A 2D form of epsilon-indium(II) selenide (1 monolayer) was studied in r2SCAN+rVV10, where its electron effective mass equals 0.20 mₑ. The (110) facet of CsCl-type LiAg (slab thickness = 13.2 Å) was studied in DFT (PBEsol), where its average nearest-neighbor distance equals 2.671 Å, its distance between the top and bottom atomic planes of the slab equals 11.49 Å and its smallest interatomic separation equals 2.608 Å. The (0001) surface of W3Re (R-3m) (4.5 Å film) was studied in DFT (PBEsol), where its average nearest-neighbor distance equals 2.494 Å, its distance between the top and bottom atomic planes of the slab equals 3.131 Å and its smallest interatomic separation equals 2.406 Å. Experiment gives ZrO2 (P42/nmc) a band gap of 5.8 eV (tetragonal). t-zirconium oxide was studied in B3LYP, where its calculated largest energy gap near the Fermi level equals 5.989 eV and its calculated energy of the lowest unoccupied state relative to the highest occupied state equals 5.989 eV. Within PBE+D3(BJ), a 2D form of rhombohedral indium(II) sulfide (No. 160) (N = 2 layers) is found to have an energy of cleavage of 0.3 J m⁻². MoTe2 (P21/m) was studied in PBE+D3(BJ), where its average layer spacing d$_{avg}$ equals 6.617 Å. Substitutional Cd on the Cu site (6-fold site) in cubic Ca$_3$Cu$_8$ (No. 229) (x_Cd = 3.12%) was studied in r2SCAN meta-GGA, where its a equals 9.098 Å, its avg. dopant–NN distance (6 neighbors) equals 2.603 Å and its relative change in volume per atom equals 2.058 %. A neutral Li interstitial in tetragonal lead zirconate titanate 50/50 (No. 99) (simulation box of 30 atoms) was studied in DFT (PBE), where its largest displacement of a host atom equals 0.840 Å. The (11$\bar{2}$0) facet of rhombohedral PdNiSi$_4$ (No. 166) (slab thickness = 5.9 Å) was studied in DFT (PBE) (remark: doubtful), where its density of states N(E) averaged over approximately E$_F$ ± 0.2 eV equals 0.479 states/eV per atom. Within HSE06@PBE, a neutral Te monovacancy (next to 4 Mg) in trigonal MgCdZnTe$_3$ (No. 156) (simulation box of 48 atoms) is found to have a calculated largest energy gap near the Fermi level of 1.397 eV and a calculated energy of the lowest unoccupied state relative to the highest occupied state of 1.397 eV. Within SevenNet-l3i5 (machine-learned potential), the (001) surface of rock-salt TlBr (Fm-3m) (10.2 Å film) is found to have a γ$_{surf}$ of 0.1 J m⁻². Substitutional Y on the Zr site in hexagonal ZrTi$_2$ (No. 191) (x_Y = 25%) was studied in DFT (PBEsol), where its density of states N(E) averaged over approximately E$_F$ ± 0.4 eV equals 1.114 states/eV per atom. The (100) facet of tetragonal BaNi$_2$PAs (No. 107) (slab thickness = 7.9 Å) was studied in DFT (PBEsol), where its WF equals 3.7 eV. Within LAK, a neutral La monovacancy (18-fold site) in hexagonal Mg$_{17}$La$_2$ (No. 194) (simulation box of 38 atoms) is found to have a density of states N(E) averaged over approximately E$_F$ ± 0.4 eV of 0.402 states/eV per atom. As measured, Ta2O5 (phase not stated) has an electron affinity of 3.2 eV. Within HSE06@PBE, the (010) facet of orthorhombic tantalum(V) oxide (No. 59) (slab thickness = 13.0 Å) is found to have an electron affinity (EA) of 4.0 eV. The (11$\bar{2}$0) facet of trigonal Sr$_2$CaF$_6$ (No. 164) (slab thickness = 7.9 Å) was studied in PBE+D4, where its ionization energy equals 6.6 eV. A 2D form of TaW$_3$S$_8$ was studied in SevenNet-l3i5 (machine-learned potential) (remark: doubtful: the cell and its end members may not have kept one structure), where its E$_{mix}$ (reference: TaS$_2$ and WS$_2$ sheets of the same type) equals 7.949 meV per atom. Within DFT (PBE), the (100) facet of tetragonal LiMnAs (No. 129) (slab thickness = 5.7 Å) (remark: not the ground state) is found to have a WF of 3.3 eV. The (100) facet of tetragonal LuOs$_2$Si$_2$ (No. 139) (slab thickness = 4.1 Å) was studied in r2SCAN+rVV10 (remark: doubtful: it includes the strain energy of another functional's geometry), where its γ$_{surf}$ equals 2.8 J m⁻². Within r2SCAN meta-GGA, SnGe2Si3N8 (Pm) is found to have a polycrystalline shear modulus in the Voigt-Reuss-Hill approximation of 87.25 GPa and a Hill-averaged Young's modulus of 224.3 GPa. The (11$\bar{2}$0) facet of trigonal GaAlNP (No. 156) (slab thickness = 7.1 Å) was studied in DFT-LDA, where its electron affinity (EA) equals 4.6 eV. hexagonal Ga$_2$SSe (No. 187) was studied in GW (G0W0 from PBE), where its calculated energy band gap equals 1.9 eV. rhombohedral Au$_{10}$SbAs (No. 155) was studied in PET-OMAD-S (machine-learned potential), where its highest phonon frequency at q = 0 for the cell used in the calculation equals 138.5 1/cm. In the lab, Cd (hcp (A3), P63/mmc) shows a work function of 3.92 eV (thermionic). The (0001) surface of hcp Cd (P63/mmc) (10.6 Å film) was studied in RPBE, where its WF equals 3.6 eV.